DFT results

pristine RuAl (110) facet, surface Ru atom (bonded to 6 Al and 4 Ru, and to W and Cl of the adsorbate; 0.2 Å above the adsorbate-free surface's top heavy atom; one of 2 alike) beside reacted WCl5 (split into Cl3W (on Al and Ru) and 2 × Cl (on Al and Ru)), areal coverage of 1.00 per square nanometer by r2SCAN ΔSCF on r2SCAN+rVV10 geometries (remark: its lab check passed, but had no case like this; other products may be lower) → Ru 3d5/2 CLS relative to the substrate component 0.82 eV, Ru 3d5/2 CLS in the initial-state approximation, relative to the substrate peak 0.75 eV, relaxation contribution to the Ru 3d5/2 chemical shift with respect to the substrate peak 0.07 eV